Simulation summary

| crystal | space group | system | theory | calculated max. energy gap near EF [eV] | calculated E_gap (HOMO-LUMO) [eV] | measured |
|---|---|---|---|---|---|---|
| InGa₃Al₂N₆ (indium gallium aluminum nitride) | #8 | P_N defect (site 1 of 6), substitution level 1/12 | DFT (PBE) | 0.944 | 0.944 | - |
| Sn2GeSiO8 | C2 | neutral O vacancy (site 1 of 4), 24-atom cell | r2SCAN meta-GGA | 3.290 | 3.290 | - |
| 15R-SiC | #160 | Vac_C⁰ defect (site 4 of 5), 40-atom simulation cell | HSE06@PBE | 1.097 | 0.215 | undoped SiC (15R, R3m): band gap = 3.0 eV (indirect) |
| TaAsO₅ | #62 | Vac_O⁰ defect (site 4 of 4), 28-atom simulation cell | HSE06@PBE | 4.550 | 4.550 | - |
| Sb₂S₃ | #166 | Bi_S defect (6-fold site), +1.5% (0001) epitaxial strain, dopant fraction 1/21 | PBE+D3 | 0.365 | 0.000 | undoped Sb2S3 (Pnma): band gap = 1.78 eV (direct) |
| ZrSi₅C₆ | #146 | Si_C⁰ defect (site 2 of 4), 24-atom simulation cell | HSE06@PBE | 1.733 | 1.733 | - |
| CdSnF₆ (cadmium tin fluoride) | #148 | +3% biaxial strain in the (0001) plane | HSE06 hybrid DFT | 5.949 | 5.949 | - |
| calcite CaCO₃ | #167 | Cu_Ca defect, doped with 25% copper | PBE+U | 2.711 | 1.819 | - |